Computed values

Calculations on monoclinic ZrO2, space group P21/c, doped with gadolinium (6.25% of cation sites) and containing 1.56% compensating oxygen vacancies (cell and ions relaxed to zero stress, single Zr30Gd2O63 SQS cell) with HSE06 on r²SCAN+rVV10 geometries (remark: not checked against measurements; 4f levels left out) yield an E_HOMO − E_HOMO(polar Pca2_1 phase), anion-aligned of 0.01 eV and a CBM position referenced to the CBM of the polar Pca21 phase, using anion alignment of 0.15 eV.